Calculated properties

crystal & symmetry & method & result \\
\hline
Ca$_{3}$Au$_{9}$In$_{2}$ intermetallic & No. 71 & DFT-r2SCAN & imaginary part of the interband dielectric function at 0.5 eV 90; imaginary part of the interband dielectric function at 0.75 eV 59; imaginary part of the interband dielectric function at 1 eV 49; imaginary part of the interband dielectric function at 1.25 eV 36; imaginary part of the interband dielectric function at 1.5 eV 25; imaginary part of the interband dielectric function at 2 eV 12 \\
BaPtSn$_{2}$ intermetallic & No. 63 & DFT-r2SCAN & imaginary part of the interband dielectric function at 0.5 eV 29; imaginary part of the interband dielectric function at 0.75 eV 28; imaginary part of the interband dielectric function at 1 eV 18; imaginary part of the interband dielectric function at 1.25 eV 13; imaginary part of the interband dielectric function at 1.5 eV 12; imaginary part of the interband dielectric function at 2 eV 13 \\
HfRhPt$_{4}$ intermetallic & No. 12 & DFT-r2SCAN & imaginary part of the interband dielectric function at 3 eV 16; imaginary part of the interband dielectric function at 5 eV 10 \\
lanthanum iridium palladium silicide La$_{2}$IrPd$_{3}$Si$_{4}$ & No. 115 & DFT-r2SCAN & imaginary part of the interband dielectric function at 0.5 eV 64; imaginary part of the interband dielectric function at 0.75 eV 50; imaginary part of the interband dielectric function at 1 eV 25; imaginary part of the interband dielectric function at 1.25 eV 20; imaginary part of the interband dielectric function at 1.5 eV 19; imaginary part of the interband dielectric function at 2 eV 14 \\
barium magnesium gallium germanide Ba$_{2}$Mg$_{3}$GaGe$_{4}$ & No. 115 & DFT-r2SCAN & imaginary part of the interband dielectric function at 0.5 eV 14; imaginary part of the interband dielectric function at 0.75 eV 11; imaginary part of the interband dielectric function at 1 eV 11; imaginary part of the interband dielectric function at 1.25 eV 11; imaginary part of the interband dielectric function at 1.5 eV 10; imaginary part of the interband dielectric function at 2 eV 15 \\
Au5Sn7 & C2/m & DFT-r2SCAN & imaginary part of the interband dielectric function at 3 eV 8.3; imaginary part of the interband dielectric function at 5 eV 3.1 \\
Ag4Au3Zn4 & Imm2 & DFT-r2SCAN & imaginary part of the interband dielectric function at 0.5 eV 99; imaginary part of the interband dielectric function at 0.75 eV 51; imaginary part of the interband dielectric function at 1 eV 21; imaginary part of the interband dielectric function at 1.25 eV 16; imaginary part of the interband dielectric function at 1.5 eV 16; imaginary part of the interband dielectric function at 2 eV 12 \\
yttrium magnesium sulfide Y$_{3}$Mg$_{4}$S$_{8}$ & No. 12 & DFT-r2SCAN & imaginary part of the interband dielectric function at 3 eV 0.44; imaginary part of the interband dielectric function at 5 eV 6.4 \\
rubidium indium telluride RbInTe & No. 63 & r2SCAN+rVV10 & imaginary part of the interband dielectric function at 0.5 eV 7.4; imaginary part of the interband dielectric function at 0.75 eV 5.8; imaginary part of the interband dielectric function at 1 eV 11; imaginary part of the interband dielectric function at 1.25 eV 3.2; imaginary part of the interband dielectric function at 1.5 eV 1.3; imaginary part of the interband dielectric function at 2 eV 0.95 \\
TaPd9Sb2 & P4/mmm & DFT-r2SCAN & imaginary part of the interband dielectric function at 3 eV 16; imaginary part of the interband dielectric function at 5 eV 7.5 \\
Hf5TaRu6 & Immm & DFT-r2SCAN & imaginary part of the interband dielectric function at 0.5 eV 44; imaginary part of the interband dielectric function at 0.75 eV 35; imaginary part of the interband dielectric function at 1 eV 26; imaginary part of the interband dielectric function at 1.25 eV 21; imaginary part of the interband dielectric function at 1.5 eV 19; imaginary part of the interband dielectric function at 2 eV 22 \\
La$_{4}$Ni$_{3}$Ga intermetallic & No. 25 & DFT-r2SCAN & imaginary part of the interband dielectric function at 3 eV 11; imaginary part of the interband dielectric function at 5 eV 5.5 \\